Task: estimate the transition-state theory with Eckart tunneling on ωB97M-V//ωB97X-D3(BJ) result for the gas-phase ligand exchange MoHCp(CO)3 + SiH2Cl2 → MoCpCl(CO)3 + SiH3Cl (remark: not checked against measurements; part of the path wasn't followed, so the barrier may be higher).
Answer: log10 of the reaction probability per collision (100 °C, high-pressure limit) -27.1, log10 of the reaction probability per collision (200 °C, high-pressure limit) -22.6, log10 of the reaction probability per collision (300 °C, high-pressure limit) -19.7 and log10 of the reaction probability per collision (400 °C, high-pressure limit) -17.6

Task: estimate the transition-state theory with Eckart tunneling on ωB97M-V//ωB97X-D3(BJ) result for the gas-phase silylation MoH2Cp2 + Si2Cl6 → MoH(SiCl3)Cp2 + SiHCl3 (remark: not checked against measurements; part of the path wasn't followed, so the barrier may be higher).
Answer: log10 of the reaction probability per collision (100 °C, high-pressure limit) -18.4, log10 of the reaction probability per collision (200 °C, high-pressure limit) -15.9, log10 of the reaction probability per collision (300 °C, high-pressure limit) -14.3 and log10 of the reaction probability per collision (400 °C, high-pressure limit) -13.1

Task: estimate the transition-state theory with Eckart tunneling on ωB97M-V//ωB97X-D3(BJ) result for the gas-phase addition OsO4 + N2H4 → OsO3(NH2NH)(OH) (remark: not checked against measurements; part of the path wasn't followed, so the barrier may be higher; may be far slower at low pressure).
Answer: log10 of the reaction probability per collision (100 °C, high-pressure limit) -19.3, log10 of the reaction probability per collision (200 °C, high-pressure limit) -16.2, log10 of the reaction probability per collision (300 °C, high-pressure limit) -14.1 and log10 of the reaction probability per collision (400 °C, high-pressure limit) -12.7

Q: What does transition-state theory with Eckart tunneling on ωB97M-V//ωB97X-D3(BJ) give for the gas-phase ligand exchange via proton transfer Ti(CH3)Cl3 + (CH3)2NNH2 → Ti(CH3N(CH3)NH)(CH3)Cl2 + HCl (remark: this method missed its lab check on rates)?
A: The log10 of the reaction probability per collision (100 °C, high-pressure limit) is -9.7, the log10 of the reaction probability per collision (200 °C, high-pressure limit) is -9.0, the log10 of the reaction probability per collision (300 °C, high-pressure limit) is -8.6 and the log10 of the reaction probability per collision (400 °C, high-pressure limit) is -8.2.

Q: What does transition-state theory with Eckart tunneling on ωB97M-V//ωB97X-D3(BJ) give for the formation of Ir(PF3)4 and NH3 from IrH(PF3)4 and NH2 via gas-phase abstraction (remark: not checked against measurements; overstated, as the saddle lies below the reactants; strong spin-orbit coupling is left out)?
A: The log10 of the reaction probability per collision (100 °C, high-pressure limit) is -4.0, the log10 of the reaction probability per collision (200 °C, high-pressure limit) is -4.0, the log10 of the reaction probability per collision (300 °C, high-pressure limit) is -4.1 and the log10 of the reaction probability per collision (400 °C, high-pressure limit) is -4.1.

Q: What does transition-state theory with Eckart tunneling on ωB97M-V//ωB97X-D3(BJ) give for the gas-phase protolysis Pt(CH3O)(CH3)2Cp + CH3OH → Pt(CH3O)2(CH3)Cp + CH4 (remark: this method missed its lab check on rates; part of the path wasn't followed, so the barrier may be higher)?
A: The log10 of the reaction probability per collision (100 °C, high-pressure limit) is -28.0, the log10 of the reaction probability per collision (200 °C, high-pressure limit) is -23.3, the log10 of the reaction probability per collision (300 °C, high-pressure limit) is -20.2 and the log10 of the reaction probability per collision (400 °C, high-pressure limit) is -17.9.

Q: What does transition-state theory with Eckart tunneling on ωB97M-V//ωB97X-D3(BJ) give for the gas-phase formation of BHBr2 and SiHBrCl2 from BBr3 and SiH2Cl2 via ligand exchange (remark: not checked against measurements)?
A: The log10 of the reaction probability per collision (100 °C, high-pressure limit) is -17.0, the log10 of the reaction probability per collision (200 °C, high-pressure limit) is -14.6, the log10 of the reaction probability per collision (300 °C, high-pressure limit) is -13.1 and the log10 of the reaction probability per collision (400 °C, high-pressure limit) is -11.9.

Task: estimate the transition-state theory with Eckart tunneling on ωB97M-V//ωB97X-D3(BJ) result for the insertion AlCl3(g) + GeH2(g) → Al(GeH2Cl)Cl2(g) (remark: this method missed its lab check on rates; in ωB97M-V at 300 °C it's limited by collisions, so only an upper bound; overstated, as the saddle lies below the reactants; may be far slower at low pressure).
Answer: log10 of the reaction probability per collision (100 °C, high-pressure limit) 0.0, log10 of the reaction probability per collision (200 °C, high-pressure limit) 0.0, log10 of the reaction probability per collision (300 °C, high-pressure limit) 0.0 and log10 of the reaction probability per collision (400 °C, high-pressure limit) 0.0

Task: estimate the transition-state theory with Eckart tunneling on ωB97M-V//ωB97X-D3(BJ) result for the gas-phase protolysis SnHCl + H2 → SnH2 + HCl (remark: this method missed its lab check on rates).
Answer: log10 of the reaction probability per collision (100 °C, high-pressure limit) -18.7, log10 of the reaction probability per collision (200 °C, high-pressure limit) -15.4, log10 of the reaction probability per collision (300 °C, high-pressure limit) -13.2 and log10 of the reaction probability per collision (400 °C, high-pressure limit) -11.7

Q: What does transition-state theory with Eckart tunneling on ωB97M-V//ωB97X-D3(BJ) give for the gas-phase protolysis Si(CH3)(N(CH3)2)(OCH3)2 + CH3OH → Si(N(CH3)2)(OCH3)3 + CH4 (remark: this method missed its lab check on rates)?
A: The log10 of the reaction probability per collision (100 °C, high-pressure limit) is -29.4, the log10 of the reaction probability per collision (200 °C, high-pressure limit) is -24.8, the log10 of the reaction probability per collision (300 °C, high-pressure limit) is -21.6 and the log10 of the reaction probability per collision (400 °C, high-pressure limit) is -19.3.

Q: What does transition-state theory with Eckart tunneling on ωB97M-V//ωB97X-D3(BJ) give for the gas-phase ligand exchange RuHF4 + SiH4 → RuH2F3 + SiH3F (remark: not checked against measurements; needs a change of spin, so may be far slower)?
A: The log10 of the reaction probability per collision (100 °C, quartet path, high-pressure limit) is -9.7, the log10 of the reaction probability per collision (200 °C, quartet path, high-pressure limit) is -8.5, the log10 of the reaction probability per collision (300 °C, quartet path, high-pressure limit) is -7.6 and the log10 of the reaction probability per collision (400 °C, quartet path, high-pressure limit) is -7.0.

Q: What does transition-state theory with Eckart tunneling on ωB97M-V//ωB97X-D3(BJ) give for the gas-phase ligand exchange Ti(N(CH3)2)2Cl2 + Al(CH3)3 → Ti(N(CH3)2)(CH3)Cl2 + Al(N(CH3)2)(CH3)2 (remark: not checked against measurements; overstated, as the saddle lies below the reactants)?
A: The log10 of the reaction probability per collision (100 °C, high-pressure limit) is -7.1, the log10 of the reaction probability per collision (200 °C, high-pressure limit) is -6.9, the log10 of the reaction probability per collision (300 °C, high-pressure limit) is -6.8 and the log10 of the reaction probability per collision (400 °C, high-pressure limit) is -6.7.

Q: What does transition-state theory with Eckart tunneling on ωB97M-V//ωB97X-D3(BJ) give for the gas-phase formation of RuH(O)F3 and Al(CH3)2F from RuOF4 and AlH(CH3)2 via ligand exchange (remark: not checked against measurements; a far lower saddle may exist; overstated, as the saddle lies below the reactants)?
A: The log10 of the reaction probability per collision (100 °C, high-pressure limit) is -1.0, the log10 of the reaction probability per collision (200 °C, high-pressure limit) is -1.8, the log10 of the reaction probability per collision (300 °C, high-pressure limit) is -2.4 and the log10 of the reaction probability per collision (400 °C, high-pressure limit) is -2.8.

Q: What does transition-state theory with Eckart tunneling on ωB97M-V//ωB97X-D3(BJ) give for the gas-phase protolysis Mo(CH2CHCH2)Cp(CO)2 + HN(CH3)2 → Mo(N(CH3)2)Cp(CO)2 + CH3CHCH2 (remark: this method missed its lab check on rates)?
A: The log10 of the reaction probability per collision (100 °C, high-pressure limit) is -21.4, the log10 of the reaction probability per collision (200 °C, high-pressure limit) is -18.2, the log10 of the reaction probability per collision (300 °C, high-pressure limit) is -16.0 and the log10 of the reaction probability per collision (400 °C, high-pressure limit) is -14.5.

Task: estimate the transition-state theory with Eckart tunneling on ωB97M-V//ωB97X-D3(BJ) result for the gas-phase formation of SiH4 and BH2OCH3 from SiH3OCH3 and BH3 via ligand exchange (remark: not checked against measurements; overstated, as the saddle lies below the reactants).
Answer: log10 of the reaction probability per collision (100 °C, high-pressure limit) -4.3, log10 of the reaction probability per collision (200 °C, high-pressure limit) -4.4, log10 of the reaction probability per collision (300 °C, high-pressure limit) -4.5 and log10 of the reaction probability per collision (400 °C, high-pressure limit) -4.5

Q: What does transition-state theory with Eckart tunneling on ωB97M-V//ωB97X-D3(BJ) give for the protolysis of Pt(MeCp)Me3 with CH3SH in the gas phase, yielding Pt(CH3S)(CH3)3 + MeCpH (MeCpH: 1-methylcyclopentadiene) (remark: this method missed its lab check on rates; part of the path wasn't followed, so the barrier may be higher)?
A: The log10 of the reaction probability per collision (100 °C, high-pressure limit) is -13.8, the log10 of the reaction probability per collision (200 °C, high-pressure limit) is -12.1, the log10 of the reaction probability per collision (300 °C, high-pressure limit) is -11.0 and the log10 of the reaction probability per collision (400 °C, high-pressure limit) is -10.2.